cubic IrCuAl [F-43m, no. 216] by GGA-PBEsol → density 10.51 g/cc, average nearest-neighbour interatomic distance 2.439 Å, a 5.632 Å, average distance from the Ir site to its 4 nearest neighbors 2.439 Å
tetragonal LaOI [P4/nmm, no. 129] by PBE+D3(BJ) → density 6.080 g/cc, average nearest-neighbour interatomic distance 2.747 Å, a 4.139 Å, unit-cell parameter c 8.985 Å, average distance from the La site to its 4 nearest neighbors 2.388 Å; vs lab value: a = 4.14, c = 9.14 Å (PbFCl type)
trigonal TiSnTe4 [P3m1, no. 156] by rVV10 → density 5.977 g/cc, average nearest-neighbour interatomic distance 2.917 Å, a 4.041 Å, unit-cell parameter c 13.30 Å, average distance from the Ti site to its 6 nearest neighbors 2.846 Å
Sr2Cd4TlIn [R-3m] by GGA-PBEsol → density 7.607 g/cc, average nearest-neighbour interatomic distance 3.202 Å, a 5.258 Å, average distance from the Cd site to its first coordination shell 3.354 Å
rhombohedral ordered Y2S1.5Te1.5 [R3m, no. 160] by PBE+D3(BJ) → density 4.987 g/cc, average nearest-neighbour interatomic distance 2.854 Å, a 4.085 Å, unit-cell parameter c 57.68 Å, average distance from the Y site to its 6 nearest neighbors 2.882 Å
trigonal AgCuSn [P3m1, no. 156] by GGA-PBEsol → density 9.047 g/cc, average nearest-neighbour interatomic distance 2.684 Å, a 3.083 Å, unit-cell parameter c 6.471 Å, average distance from the Sn site to its 12 nearest neighbors 2.976 Å
orthorhombic GeSc2Se2Te2 [Imm2, no. 44] by DFT-LDA → density 5.512 g/cc, average nearest-neighbour interatomic distance 2.675 Å, a 5.554 Å, unit cell dimension b 5.649 Å, unit-cell parameter c 11.05 Å, average distance from the Sc site to its first coordination shell 2.762 Å
orthorhombic TaNb3As2Bi2 [Pmm2, no. 25] by GGA-PBEsol → density 10.77 g/cc, average nearest-neighbour interatomic distance 2.690 Å, a 3.581 Å, unit cell dimension b 3.593 Å, unit-cell parameter c 12.31 Å, average distance from the Bi site to its 6 nearest neighbors 2.818 Å
rhombohedral In5Sn [R32, no. 155] by GGA-PBE → density 6.928 g/cc, average nearest-neighbour interatomic distance 3.373 Å, a 5.891 Å, unit-cell parameter c 16.58 Å, average distance from the In site to its 12 nearest neighbors 3.395 Å
orthorhombic Y2Re4SnGeC2 [Amm2, no. 38] by GGA-PBEsol → density 11.36 g/cc, average nearest-neighbour interatomic distance 2.221 Å, a 7.638 Å, unit cell dimension b 4.007 Å, unit-cell parameter c 10.87 Å, average distance from the Sn site to its 6 nearest neighbors 2.649 Å
monoclinic TiNbMo2 [C2/m, no. 12] by GGA-PBEsol → density 8.716 g/cc, average nearest-neighbour interatomic distance 2.695 Å, a 5.565 Å, unit cell dimension b 8.740 Å, unit-cell parameter c 2.792 Å, angle β between the conventional lattice vectors a and c 111.0 °
hexagonal BaC2 [P6/mmm, no. 191] by GGA-PBEsol → density 7.294 g/cc, average nearest-neighbour interatomic distance 2.129 Å, a 2.994 Å, unit-cell parameter c 4.731 Å, average distance from the C site to its 3 nearest neighbors 1.729 Å; vs lab value: BaC2 (I4/mmm): density = 3.9 g/cm³ (X-ray density)